B4 MgO, keeping the ZnO lattice
functional: r²SCAN
bulk modulus: 126 GPa
measured: unstrained MgO (periclase, Fm-3m): bulk modulus 162.8 GPa (298 K, adiabatic, Voigt-Reuss-Hill average)

Nb2CSn MAX phase [P6_3/mmc]
functional: PBE
formation energy: -0.49 eV per atom

NaInPI [R3m]
functional: PBEsol
formation energy: -0.58 eV per atom

TaRuO4 [Cmmm]
functional: PBE
density of states within about 0.2 eV of the Fermi level: 0.550 states/eV per atom
spin polarisation near the Fermi level: -49.50 %
largest spin moment on one atom: 0.771 μB

InBeP [P4/nmm]
functional: PBE
formation energy: -0.12 eV per atom

zinc-blende BP, (001) in-plane biaxial strain of +2.4%, no out-of-plane cell relaxation
functional: GW (G0W0 from PBE)
calculated band gap: 1.71 eV
measured: unstrained BP (adamantine, F-43m): band gap 2.0 eV (300 K)

TiRu2Al [Fm-3m], keeping the TiNi2Al lattice
functional: SevenNet-l3i5 (machine-learned potential)
longitudinal speed of sound in a polycrystal: 7.142 km/s
transverse speed of sound in a polycrystal: 3.035 km/s
elastic Debye temperature: 437.2 K

W2CoNi [P4/mmm], keeping the Fe2CoNi lattice
functional: PBE
remark: doubtful
mean Fermi velocity: 2.763 10⁵ m/s